First-principles data

At the r²SCAN+rVV10 level, substitutional cadmium on the chromium site in chromium nitride (CrN) in I4/mmm, no. 139 (1 of 16 replaced) (remark: doubtful: it includes the strain energy of another functional's geometry) shows a ΔE_sub of 4.42 eV.
At the HSE06 level, substitutional platinum on the germanium site in L12 Ni3Ge in Pm-3m, no. 221 (1 of 8 replaced) shows a ΔE_sub of 2.22 eV.
At the r2SCAN level, substitutional mercury on the aluminum site (14-fold site) in ScTiCu4Al2 in P4/mmm, no. 123 (1 of 8 replaced) shows a ΔE_sub of 0.87 eV.
At the LDA level, substitutional silicon on the gallium site (4-fold site) in Ca2AgGa3Al4 in C222, no. 21 (1 of 9 replaced) (remark: doubtful: it includes the strain energy of another functional's geometry) shows a ΔE_sub of 0.32 eV.
At the HSE06 level, substitutional zinc on the boron site (next to 1 F and 3 O) in BiB2O4F in P32, no. 145 (1 of 6 replaced) shows a ΔE_sub of 5.47 eV.
According to HSE06, Ti substituting for Mg (3-fold site) in Mg3BN3 in P63/mmc (1 in 24) (remark: doubtful: it includes the strain energy of another functional's geometry) has a ΔE_sub of 0.18 eV.
At the PET-OMat-S (machine-learned potential) level, Li substituting for Pb (site 1 of 2) in MgPb4Se5 in C2/m (1 in 12) shows a ΔE_sub of -0.74 eV.
At the r2SCAN level, Nb substituting for Ti (site 2 of 3) in Ti5Ru6Zn in C2/m (1 in 10) shows a ΔE_sub of 0.49 eV.
According to HSE06, Hg substituting for Al (site 2 of 3) in Ti2Cu3Al3 in Pmmm (1 in 12) (remark: doubtful: it includes the strain energy of another functional's geometry) has a ΔE_sub of 1.22 eV.
At the MS2 level, substitutional tin on the phosphorus site in CaAuP in P63/mmc, no. 194 (1 of 8 replaced) (remark: doubtful) shows a ΔE_sub of 0.83 eV.
At the r2SCAN level, substitutional copper on the platinum site (site 1 of 2) in Ti2CrCoPt2Al2 in P-4m2, no. 115 (1 of 8 replaced) (remark: doubtful) shows a ΔE_sub of 2.50 eV.
According to SevenNet-l3i5 (machine-learned potential), substitutional gold on the platinum site in SrPtGa3 in I4mm, no. 107 (1 of 5 replaced) has a ΔE_sub of 0.78 eV.
According to r2SCAN, substitutional titanium on the vanadium site (10-fold site) in VNi in Pnma, no. 62 (1 of 16 replaced) has a ΔE_sub of -0.60 eV.
At the r2SCAN level, substitutional manganese on the bismuth site in Au6Sn2Bi in C2/c, no. 15 (1 of 4 replaced) shows a ΔE_sub of -0.62 eV.
According to r²SCAN+D3(BJ)-ATM, substitutional tin on the selenium site (site 1 of 2) in gallium selenide (GaSe) in P-6m2, no. 187 (1 of 16 replaced) (remark: doubtful) has a ΔE_sub of 3.20 eV.
According to HSE06, substitutional beryllium on the silver site in L1₂-ordered Pt3Ag (1 of 8 replaced) (remark: doubtful: it includes the strain energy of another functional's geometry) has a ΔE_sub of -1.24 eV.
According to r2SCAN, substitutional phosphorus on the carbon site (site 1 of 3) in Y4C5 in Pbam, no. 55 (1 of 20 replaced) has a ΔE_sub of -1.81 eV.
At the PBEsol level, Al substituting for Si in Co2HfSi2 in I4/mmm (1 in 10) shows a ΔE_sub of 1.31 eV.
At the HSE06 level, substitutional arsenic on the germanium site (next to 5 Ge, 2 Mo and 3 Ti) in TiMo2Ge6 in C222, no. 21 (1 of 24 replaced) shows a ΔE_sub of 0.22 eV.
At the r2SCAN level, Co substituting for Rh in V3RhAu in I4mm (1 in 5) shows a ΔE_sub of 1.03 eV.
According to r2SCAN, substitutional nitrogen on the sulfur site (site 3 of 4) in Ca2GeS4 in P21, no. 4 (1 of 16 replaced) has a ΔE_sub of 3.11 eV.
At the PBEsol level, Br substituting for Se in Cs2Pt3Se4 in Fmmm (1 in 16) shows a ΔE_sub of 1.18 eV.
At the r²SCAN+SOC level, substitutional calcium on the lanthanum site in La2AgF8 in C2/m, no. 12 (1 of 6 replaced) (remark: doubtful: it includes the strain energy of another functional's geometry) shows a ΔE_sub of 4.02 eV.
At the vdW-DF2 level, Ge substituting for C (site 1 of 6) in Nb2WSi3C6 in P3m1 (1 in 24) shows a ΔE_sub of 3.30 eV.